We ran r2SCAN+rVV10//rev-vdW-DF2 on atomic H adsorbed on Co/Si-terminated CoSi(100) precovered with 10.2 H per nm² (1.56 nm² cell) (remark: the same calculation in rev-vdW-DF2 missed its lab check on clean surfaces; the slab's lower magnetic state isn't used) and found that its formation energy (against H2(g)) is -0.07 eV.
When CH2CH2OH adsorbed on Rh(111) precovered with 1.9 (MeCp) per nm² (1.57 nm² cell) is calculated with r2SCAN+rVV10//rev-vdW-DF2 (remark: the same calculation in rev-vdW-DF2 missed its lab check on clean surfaces; the slab's lower magnetic state isn't used), the formation energy (against CH4(g), H2O(g) and H2(g)) is 1.56 eV.